Simulation summary

formula & system & method & remark & result \\
\hline
the reaction CH3CH2I* → C2H5* + I* on Mo(110) precovered with 1.7 C6H6 per nm² & 1.75 nm² cell & optB88-vdW//rev-vdW-DF2 & not checked against measurements & surface reaction energy ΔE, each adsorbate in its own cell -1.95 eV \\
borophosphosilicate glass with three B and two P to 14 Si (modelled as Si28B6P4O75) & reaction Si-O + HBr → Si-Br + H-O of one molecule with one Si-O bond, at one 1.63 Å bond picked as typical, with the attacked Si bonded to 4 O, and the leaving O to 2 Si at an angle of 141° to the bond & r2SCAN+rVV10 & this method missed its lab check on reaction energies; the glass is a bond-switching model & energy change on reaction, starting from the free gas and the gas-free glass (negative when favoured) 0.84 eV \\
bond-breaking step AlCl$_{3}$* → AlCl$_{2}$* + chlorine adatom on iridium (111) with a preadsorbed AlCl density of 4.8 nm⁻² & 1.03 nm² cell & RPBE//rev-vdW-DF2 & this method puts whole depositions too far uphill; an adsorbed state may be short-lived & surface reaction energy ΔE, each adsorbate in its own cell 0.09 eV \\
CH$_{2}$CCH* → CH$_{2}$CC* + H*, Al/Cu-terminated θ-CuAl$_{2}$(101) & - & rev-vdW-DF2 & not checked against measurements & surface reaction energy ΔE, each adsorbate in its own cell 0.45 eV \\
a-SiC:H (42 at.% H, Si$_{40}$C$_{44}$H$_{60}$) & reaction Si-C + HCl → Si-Cl + H-C of one molecule with one Si-C bond, at one 1.88 Å bond picked for a low transition state, with the attacked Si bonded to 3 C and 1 Si, and the leaving C to 2 H and 2 Si at angles of 111°, 111° and 112° to the bond & rev-vdW-DF2 on r2SCAN+rVV10 geometries & the same calculation in r2SCAN+rVV10 missed its lab check on reaction energies; the glass is a bond-switching model & energy change on reaction, starting from the free gas and the gas-free glass (negative when favoured) -0.62 eV \\
Si(110), with one H on each top Si atom & etch step (*Si)(*SiH)2SiH + Br(g) → (*Si)(*SiH)2Si• + HBr(g) (Br• taking H), 1.25 nm² cell & HSE06-D3(BJ)//r2SCAN+rVV10 with a CCSD(T) cluster correction & not checked against measurements; without the halogen atom's spin-orbit coupling & energy of the separated products relative to the separated reactants -0.39 eV; energy change on forming the adsorbed products from the separated reactants -0.52 eV \\
the reaction SiH3I* → SiH3* + I* on Si/Ti-terminated C54-TiSi2(131) (axes a < b < c) & - & rev-vdW-DF2 & not checked against measurements & surface reaction energy ΔE, each adsorbate in its own cell -1.10 eV \\
amorphous SiO2 with 4.1 F per nm² & etch step (*O)3SiF + CH3F(g) → (*O)2SiF2 + *OCH3 (CH3F breaking the Si-O back bond), at the Si that starts bonded to F at 1.56, O at 1.61, O at 1.62 and O at 1.64 Å, whose 1.61 Å bond breaks, 1.45 nm² cell & HSE06-D3(BJ)//r2SCAN+rVV10 with a CCSD(T) cluster correction & not checked against measurements; one patch of a glass that a learned potential made; one site of one small amorphous model; other bonds change too; the surface is metastable, as it has a lower form & energy of reaction (infinitely separated reactants to product) 0.69 eV \\
reaction Ru(C2H5)Cp(CO)2* + O* → Ru(C2H5)(CO)2* + cyclo[CH(O)CHCHCHCH]* on Ru(10-11) & - & rev-vdW-DF2 & this method puts whole depositions too far uphill & surface reaction energy ΔE, each adsorbate in its own cell -0.25 eV \\
Al(CH$_{3}$)$_{3}$* → Al(CH$_{3}$)$_{2}$* + CH$_{3}$* on Cl-precovered (5.9 nm⁻²) Al/Rh-terminated RhAl(110) & 1.01 nm² cell & r2SCAN+rVV10//rev-vdW-DF2 & this method puts whole depositions too far uphill; the layer rearranges into a higher form than its reference, and a lower one may exist & surface reaction energy ΔE, each adsorbate in its own cell -0.37 eV \\
CH$_{3}$OH(ads) → CH$_{3}$(ads) + OH(ads) on ZrSi$_{2}$(021) (Si termination, axis order c < a < b) & - & optB88-vdW//rev-vdW-DF2 & not checked against measurements & surface reaction energy ΔE, each adsorbate in its own cell -2.22 eV \\
CH$_{3}$CCHCCH$_{3}$* → CH$_{3}$CCHCCH$_{2}$* + H* on the Al-terminated NiAl(100) surface & - & rev-vdW-DF2 & not checked against measurements & surface reaction energy ΔE, each adsorbate in its own cell 0.12 eV \\
β-Si$_{3}$N$_{4}$ (0001) surface with NH$_{2}$ and NH densities of 6.0 and 6.0 nm⁻², respectively & reaction N-SiH2(NHtBu)* + NH2 → N-SiH2(NH2)* + NHtBu (ligand's substitution by a radical; following N-H* + SiH2(NHtBu)2 → N-SiH2(NHtBu)* + tBuNH2; the grafted Si is bonded to one NH of the surface), 1.50 nm² cell & HSE06-D3(BJ)//r2SCAN+rVV10 with a ωB97M-V cluster correction & not checked against measurements & overall reaction energy, from separated reactants to separated products -0.21 eV; pre-desorption reaction energy, from separated reactants to adsorbed products -0.59 eV; desorption energy of the gaseous product 0.38 eV \\
Ge(111), with one Br on each top Ge atom & etch step (*Ge)2GeBr2 + F(g) → (*Ge)GeBr2F + *Ge• (F• breaking the Ge-Ge back bond; once the site has reacted with 1 Br2), 1.25 nm² cell & RPBE//r2SCAN+rVV10 & not checked against measurements; an adsorbed atom starts beneath the surface; includes the strain of a crowded layer; other bonds change too & product energy with respect to the separated reactants -5.88 eV \\
chlorinated α-Al2O3(0001), with 5.1 terminal Cl and 5.1 bridging OH per nm² & reaction O-H* + WF6 → O-WF5* + HF (first ligand exchange), 1.37 nm² cell & HSE06-D3(BJ)//r2SCAN+rVV10 & not checked against measurements; other bonds change too & energy of the separated products relative to the separated reactants 1.87 eV; pre-desorption reaction energy E$_{rxn}$ (vs. separated reactants) 1.49 eV; desorption energy of the gas-phase product 0.39 eV \\
hydroxylated hexagonal La$_{2}$O$_{3}$(0001) (10.0 OH nm⁻²) & reaction OH* + AcOH → OAc* + H2O (surface group's replacement), 1.20 nm² cell & r2SCAN+rVV10 & not checked against measurements; the product isn't quite the equation's & overall reaction energy, from separated reactants to separated products -0.81 eV; pre-desorption reaction energy, from separated reactants to adsorbed products -1.28 eV; desorption energy of the gaseous product 0.47 eV \\
the reaction SiH2Cl2* → SiHCl2* + H* on Si-terminated CoSi2(111) precovered with 0.7 iPr-dad per nm² & 1.49 nm² cell, iPr-dad: 1,4-diisopropyl-1,4-diazabutadiene & RPBE//rev-vdW-DF2 & not checked against measurements & surface reaction energy ΔE, each adsorbate in its own cell -0.85 eV \\
H elimination from cyclo[C(CH$_{3}$)(SiH$_{3}$)CHCHCHCH]* to cyclo[C(CH$_{3}$)(SiH$_{2}$)CHCHCHCH]* + H* on HfSi(210) with Si termination (axes b < c < a) & - & RPBE//rev-vdW-DF2 & not checked against measurements & surface reaction energy ΔE, each adsorbate in its own cell 0.41 eV \\
fluorinated ($\bar{1}$11) facet of m-ZrO$_{2}$ carrying 18.0 F per square nanometre & ligand transfer F* + AlH(CH3)2 → H* + AlF(CH3)2, which hands H to a top Zr atom (originally bonded to 5 F and 3 O), 1.33 nm² cell & rev-vdW-DF2//r2SCAN+rVV10 & not checked against measurements; the product has a lower form; the starting site has a lower form; the surface is metastable, as it has a lower form & net reaction energy including product desorption, relative to the separated reactants 0.55 eV; product desorption energy 1.57 eV \\
the reaction SiHCl3* → SiHCl2* + Cl* on Si-terminated tetragonal MoSi2(112) precovered with 4.0 N(CH3)2 per nm² & 1.24 nm² cell & optB88-vdW//rev-vdW-DF2 & not checked against measurements & surface reaction energy ΔE, each adsorbate in its own cell -0.47 eV \\
Langmuir–Hinshelwood step Ni(tmeda)Cl$_{2}$* + Al(CH$_{3}$)$_{3}$* → Ni(tmeda)Cl* + Al(CH$_{3}$)$_{3}$Cl* on Al-terminated Ni$_{2}$Al$_{3}$(10$\bar{1}$1) & tmeda: tetramethylethylenediamine & optB88-vdW//rev-vdW-DF2 & this method puts whole depositions too far uphill & surface reaction energy ΔE, each adsorbate in its own cell -0.34 eV \\
bond scission in CH$_{2}$C(CH$_{2}$)NCH* to give CH$_{2}$C(CH$_{2}$)N* and CH* on NiSi(010) with a mixed Ni–Si termination (axis convention b < a < c) & - & optB88-vdW//rev-vdW-DF2 & not checked against measurements & surface reaction energy ΔE, each adsorbate in its own cell -0.58 eV \\
reaction CH$_{3}$CH$_{2}$OH* + F* → CH$_{3}$CH$_{2}$O* + HF* on the Pt(111) surface & - & rev-vdW-DF2 & not checked against measurements & surface reaction energy ΔE, each adsorbate in its own cell -0.04 eV \\
RhO(CH$_{2}$CHCH$_{2}$)* → RhO* + CH$_{2}$CHCH$_{2}$* on Rh(100) & - & r2SCAN+rVV10//rev-vdW-DF2 & this method puts whole depositions too far uphill & surface reaction energy ΔE, each adsorbate in its own cell 0.01 eV \\
reaction Hf(N(CH3)2)3(NH2)(Cp)* → Hf(N(CH3)2)3Cp(NH)* + H* on Hf/N-terminated HfN(100) & - & optB88-vdW//rev-vdW-DF2 & this method puts whole depositions too far uphill & surface reaction energy ΔE, each adsorbate in its own cell -0.93 eV \\
the reaction Cu(C2H5)* + H* → Cu* + C2H6* on Al/Cu-terminated η2-CuAl(001) (axes b < c < a) & - & rev-vdW-DF2 & this method puts whole depositions too far uphill & surface reaction energy ΔE, each adsorbate in its own cell 0.11 eV \\
elementary step cyclo[C(CC)CCCHCH]_ads → CHCHC(CC)CC_ads at the Al/Ru-terminated RuAl(110) surface & - & RPBE//rev-vdW-DF2 & not checked against measurements & surface reaction energy ΔE, each adsorbate in its own cell 0.79 eV \\
surface reaction H$_{2}$* + Cl* ⟶ HCl* + H* over mixed Al–Ir-terminated IrAl(110) with 7.8 nm⁻² of preadsorbed Cl & 1.02 nm² cell & r2SCAN+rVV10//rev-vdW-DF2 & not checked against measurements; the layer rearranges into a higher form than its reference, and a lower one may exist & surface reaction energy ΔE, each adsorbate in its own cell -0.68 eV \\
ZnSnO$_{3}$ (amorphous) & reaction Sn-O + H2 → Sn-H + H-O of one molecule with one Sn-O bond, at one 2.09 Å bond picked as typical, with the attacked Sn bonded to 6 O, and the leaving O to 2 Sn and 1 Zn at angles of 98° and 108° to the bond & PBE0-D3(BJ) on r2SCAN+rVV10 geometries & the same calculation in r2SCAN+rVV10 missed its lab check on reaction energies; a learned potential made the glass; other bonds change too; the search is unsure in glasses with a metal; reducing the cations instead may be far more favourable & energy change on reaction, starting from the free gas and the gas-free glass (negative when favoured) 1.64 eV \\
Ta(CH$_{3}$)$_{2}$(NH$_{2}$)Cl$_{2}$* dissociation to Ta(CH$_{3}$)$_{2}$(NH)Cl$_{2}$* + H* over ε-TaN(10$\bar{1}$1) with N termination & - & rev-vdW-DF2 & this method puts whole depositions too far uphill; a bond is so stretched that an adsorbate may be little more than its pieces & surface reaction energy ΔE, each adsorbate in its own cell -0.83 eV \\
Ta$_{2}$O$_{5}$ (amorphous) & reaction Ta-O + HCl → Ta-Cl + H-O of one molecule with one Ta-O bond, mean over 3 typical bonds & r2SCAN on r2SCAN+rVV10 geometries & the same calculation in r2SCAN+rVV10 missed its lab check on reaction energies; a learned potential made the glass; the search is unsure in glasses with a metal; many such bonds gave no path; at some sites the attacked bond doesn't fully break & energy change on reaction, starting from the free gas and the gas-free glass (negative when favoured) 1.45 eV \\
hydroxylated (111) surface of bixbyite-type In$_{2}$O$_{3}$, bearing 3.4 bridging OH groups per square nanometre & reaction OH* + AcOH → OAc* + H2O (surface group's replacement), 1.78 nm² cell & RPBE//r2SCAN+rVV10 & not checked against measurements & reaction energy from separated reactants to separated products, best site found -0.43 eV \\